Computed values

According to r²SCAN, the tetragonal LaCoSb<sub>2</sub>(1 0 0) surface [P4/nmm] has a specific surface energy of 0.91 J m⁻².
At the r2SCAN+rVV10 level, the (021) surface of InGa2As3 [Cc] shows a specific surface energy of 0.93 J m⁻².
At the r²SCAN level, the (011) surface of Cu8Ga7BO16 [P1] shows a specific surface energy of 0.89 J m⁻².
According to r²SCAN, the tetragonal V<sub>4</sub>MoMn(1 1 0) surface [P4/mmm] has a specific surface energy of 2.47 J m⁻².
At the r²SCAN level, the orthorhombic ordered CsSe<sub>0.5</sub>S<sub>0.5</sub>(0 0 1) surface [Imm2] shows a specific surface energy of 0.14 J m⁻².
At the r²SCAN level, the (001) surface of Nd2Co3Al9 [Cmcm] (no spin) shows a specific surface energy of 1.56 J m⁻².
According to r²SCAN, the hexagonal ScMoSi(30-31) surface [P-62m] has a specific surface energy of 2.06 J m⁻².
At the r2SCAN+rVV10 level, the monoclinic Bi<sub>4</sub>Sb<sub>3</sub>Te(1 1 1) surface [Pm] shows a specific surface energy of 0.42 J m⁻².